In-Zn-O in the amorphous phase (In:Zn at. ratio 1:3), O atom (bonded to 2 In and 2 Zn; 3.18 Å from the defect) at two interstitial H from a split H2 (charge 0; as one H on metal and a hydroxyl; the metals nearest to either H are Zn at 1.6 Å, Zn at 2.3 Å, Zn at 2.4 Å, Zn at 2.4 Å and Zn at 2.6 Å) / DFT-r2SCAN (remark: such values missed their lab check; a learned potential made the glass) / electric quadrupole coupling constant C_Q of the O-17 nucleus -2.18 MHz / asymmetry parameter η of the electric field gradient tensor 0.62
reaction Sc(Me-amd)Cp2(g) + 5/2 [AlI3]2(g) + 6 H2(g) → Al3Sc(s) + 2 AlCp(g) + CH3NCCH2(g) + HCN(g) + 15 HI(g), Me-amd: N,N'-dimethylacetamidinate / ωB97M-V with measured sublimation enthalpies and rev-vdW-DF2's formation energy of the solid (remark: this method missed its lab check) / reaction enthalpy at 298 K 23.39 eV
bixbyite yttrium(III) oxide, $\mathrm{Fe_{Y}}$ center, charge -2, spin 3/2, on the Y site with 6 O at a mean 2.28 Å, about C1 symmetry, nucleus: Y with 6 O at 2.23 to 2.35 Å, 3.27 Å from the atom with the most spin / DFT-HSE06 (remark: hardly checked against measurements for such a metal; the isotropic part lacks core polarization) / ⁸⁹Y hyperfine A-tensor eigenvalue of smallest magnitude 5.37 MHz / ⁸⁹Y HFC principal value (middle in magnitude) 5.46 MHz / ⁸⁹Y principal hyperfine coupling constant (largest in magnitude) 6.25 MHz
the reaction CHNH2* → NH2* + CH* on Al/Cu-terminated θ-CuAl2(101) / RPBE//rev-vdW-DF2 (remark: not checked against measurements) / reaction energy with each species adsorbed separately -0.56 eV
monoclinic ZrO2 (space group P21/c), Mn on Zr's site, charge +1, spin 2, about C1 symmetry, nucleus: Zr with 7 O at 2.04 to 2.28 Å, 3.14 Å from the atom with the most spin / DD-PBE0 on HSE06 geometries (remark: hardly checked against measurements for such a metal; the isotropic part lacks core polarization) / ⁹¹Zr anisotropic hyperfine coupling constant b (A∥ = a + 2b) -0.51 MHz
In-Ga-Zn oxide (amorphous, 5:1:3 metal atomic ratio), Zn atom (bonded to 4 O; 3.59 Å from the defect) at an O vacancy with one H 3.0 Å away (charge -1; as H on metal; the missing O was bonded to 1 Ga and 2 Zn; the metals nearest to the vacant site are Ga at 1.6 Å, Zn at 1.7 Å, Zn at 2.0 Å, Zn at 3.0 Å and Zn at 3.2 Å) / LAK on r²SCAN geometries (remark: such values missed their lab check; a learned potential made the glass; it may ionize in a larger cell; metals trap two of the electrons, and in HSE06 such forms are almost never as stable as charge +1) / nuclear quadrupole coupling constant C_Q of ⁶⁷Zn -23.1 MHz
hexagonal lanthanum(III) oxide, $\mathrm{N_{O}}$ center, net spin 0 μB at charge +1 and 1 μB at charge 0, in a metastable form at charge 0 / DD-r²SCAN (remark: one charge is never the lowest (negative U); the host also self-traps holes; such values missed their lab check) / vertical emission energy for radiative capture of a hole by the defect in charge state 0 3.61 eV / vertical photoionisation energy for hole release from charge state +1 5.92 eV
reaction CuI* + Al* → AlI* + Cu* on Cu(111) / harmonic transition-state theory on r²SCAN+rVV10//rev-vdW-DF2 (remark: the same calculation in rev-vdW-DF2 missed its lab check on barriers; the saddle is only one stage's, and another may be higher; DFT didn't follow the whole path) / log10(k$_{rev}$/s⁻¹) at 300 °C, per site at unit coverages 11.9
In-Ga-Zn oxide (amorphous, 2:3:1 metal atomic ratio), Ga atom (bonded to 4 O at 1.84 to 1.88 Å) (the lower in coupling of 2 such), defect-free, quenched sample 7 / LAK on r²SCAN geometries (remark: such values missed their lab check; a learned potential made the glass) / ⁷¹Ga quadrupole coupling C_Q (eQV_zz/h) -15.7 MHz
amorphous In-Ga-Zn oxide (In:Ga:Zn = 1:1:4), O atom (bonded to 4 Zn; 3.74 Å from the defect) at an O vacancy holding one H (charge +1; as H on metal; the missing O was bonded to 1 Ga and 2 Zn; nearest metals Ga at 1.8 Å, Zn at 2.1 Å, Zn at 2.8 Å, Zn at 3.2 Å and Zn at 3.3 Å) / LAK on r²SCAN geometries (remark: such values missed their lab check; a learned potential made the glass) / electric quadrupole coupling constant C_Q of the O-17 nucleus 3.00 MHz
(2×1)-reconstructed Ge(100) surface with one Ge–SH and one Ge–H per dimer, all Ge–SH on the same side of the row, Mo atom (in ClMoO2; bonded to 2 O and Cl, and to S of the surface) of the adsorbed product of the step S-H* + MoO2Cl2 → S-MoO2Cl* + HCl, coverage 0.78 per nm² / r²SCAN+rVV10 (remark: the product may have lower forms) / smallest bond length d(Mo–O) 1.68 angstrom / d$_{max}$(Mo–O) 1.71 angstrom / d_Mo-Cl 2.28 angstrom / length of the Mo-S bond to the substrate 2.26 angstrom / z coordinate relative to the highest non-hydrogen atom of the slab without adsorbate 0.1 angstrom
polar Pca2₁ Hf$_{0.25}$Zr$_{0.75}$O$_{2}$ containing Mg on 6.25% of cation sites together with compensating O-site vacancies on 3.12% of O sites, stress-free, one quasi-random Zr23Hf7Mg2O62 cell, single domain, axis 1 the long one and 3 along the polarization as counted from fluorite / DFT (LDA) (remark: not checked against measurements) / piezoelectric strain constant d$_{33}$ -1.7 pm/V / piezoelectric strain constant d$_{31}$ 2.3 pm/V / piezoelectric strain constant d$_{32}$ -3.0 pm/V / piezoelectric strain constant d$_{15}$ 1.9 pm/V / piezoelectric strain constant d$_{24}$ 12.1 pm/V / d$_{33}$,f of a substrate-clamped film along the c axis -2.07 pm/V
IrF adsorbed on the Ir(111) surface precovered with 3.9 × 10^14 N atoms/cm², 1.03 nm² cell / optB88-vdW//rev-vdW-DF2 (remark: the same calculation in rev-vdW-DF2 missed its lab check on clean surfaces) / energy of formation from Ir(s), HF(g) and H$_{2}$(g) 1.20 eV / weakening of adsorption relative to the clean surface (positive if weaker) 0.62 eV
antipolar Pbca phase of ZrO$_{2}$ with Sr and Ta substituted on 3.12% and 6.25% of the cation sites, respectively, stress-free, one quasi-random Zr29Ta2SrO64 cell / HSE06 on r²SCAN+rVV10 geometries (remark: not checked against measurements) / energy referenced to the polar Pca21 structure -7.8 meV per formula unit
In-Zn-O in the amorphous phase (In:Zn at. ratio 2:1), In atom (bonded to 5 O; 3.82 Å from the defect) at interstitial H (charge +1; as a hydroxyl; nearest metals Zn at 2.4 Å, In at 2.5 Å, Zn at 2.5 Å, In at 2.9 Å and Zn at 3.1 Å) / DFT-r2SCAN (remark: such values missed their lab check, which had only other elements; a learned potential made the glass) / ¹¹⁵In NMR quadrupolar coupling parameter C_Q 331 MHz / asymmetry parameter η of the electric field gradient tensor 0.62
(100)-(2×1) Si$_{0.5}$Ge$_{0.5}$ with one Cl on each dimer atom, etch step (*GeCl)(*Si)2SiCl + H(g) → Si-H-Si, with the radical bridging the two atoms whose bond has parted (H• breaking the Si-Si back bond), at a site where one Si atom starts bonded to Cl at 2.05, Si at 2.35, Si at 2.36, Ge at 2.47 Å, 1.22 nm² cell / r²SCAN+rVV10 (remark: not checked against measurements; its electronic state is in doubt; one random arrangement of the alloy) / ΔE from the separated reactants to the product -0.66 eV